{"compound": "wurtzite-stannite Cu2CdSiSe4", "system": "under uniaxial strain of +2% in the [100] direction, other dimensions fixed", "method": "PET-OMat-S (machine-learned potential)", "energy relative to the unstrained cell [meV/atom]": 2.598, "uniaxial stress, positive in tension [GPa]": 1.784}
{"compound": "Ta2WO8", "space_group": "Cm", "system": "+1.5% isotropic strain within the (001) plane", "method": "DFT-PBEsol", "energy relative to the unstrained cell [meV/atom]": 10.33, "mean in-plane stress, positive in tension [GPa]": 7.944}
{"compound": "Ga4BAs5", "space_group": "I-4m2", "system": "uniaxial strain ε = +1% along [100]", "method": "CHGNet 0.3.0 (machine-learned potential)", "energy relative to the unstrained cell [meV/atom]": 0.222, "uniaxial stress, positive in tension [GPa]": 0.208}
{"compound": "CuPt4", "space_group": "I4/m", "system": "+0.8% biaxial strain in the (001) plane", "method": "PET-MAD-S 1.6 (machine-learned potential)", "energy relative to the unstrained cell [meV/atom]": 1.025, "mean in-plane stress, positive in tension [GPa]": 1.369}
{"compound": "VCoGe", "space_group": "P63/mmc", "system": "-0.8% isotropic strain within the (0001) plane", "method": "AM05", "energy relative to the unstrained cell [meV/atom]": 2.281, "mean in-plane stress, positive in tension [GPa]": -3.697}
{"compound": "CsRb2InBr3Cl", "space_group": "Pm", "system": "-0.8% biaxial strain in the (001) plane", "method": "DFT (r2SCAN)", "energy relative to the unstrained cell [meV/atom]": 0.231, "mean in-plane stress, positive in tension [GPa]": -0.116}
{"compound": "Zn2Hg4Se5Te", "space_group": "P3m1", "system": "+2% biaxial strain in the (10-10) plane", "method": "HISS", "energy relative to the unstrained cell [meV/atom]": 6.397, "mean in-plane stress, positive in tension [GPa]": 1.728}
{"compound": "Li3TaO4", "space_group": "C2/m", "system": "+2% isotropic strain within the (001) plane", "method": "MACE-MPA-0 (machine-learned potential)", "energy relative to the unstrained cell [meV/atom]": 4.674, "mean in-plane stress, positive in tension [GPa]": 3.678}
{"compound": "Si3C", "space_group": "Imm2", "system": "-1.5% isotropic strain within the (001) plane", "method": "Tersoff (force field)", "energy relative to the unstrained cell [meV/atom]": 6.309, "mean in-plane stress, positive in tension [GPa]": -4.715}
{"compound": "NbAs", "space_group": "I41md", "system": "-1.2% isotropic strain within the (100) plane", "method": "DFT-PBEsol", "energy relative to the unstrained cell [meV/atom]": 4.091, "mean in-plane stress, positive in tension [GPa]": -3.122}
{"compound": "HgZn3Se2Te2", "space_group": "R3m", "system": "uniaxial strain ε = +1% along [1-100]", "method": "Stillinger-Weber (force field)", "energy relative to the unstrained cell [meV/atom]": 0.559, "uniaxial stress, positive in tension [GPa]": 0.666}
{"compound": "CoPS", "space_group": "Pmn21", "system": "uniaxial strain ε = +2% along [100]", "method": "MS-PBEl", "energy relative to the unstrained cell [meV/atom]": 4.049, "uniaxial stress, positive in tension [GPa]": 5.093}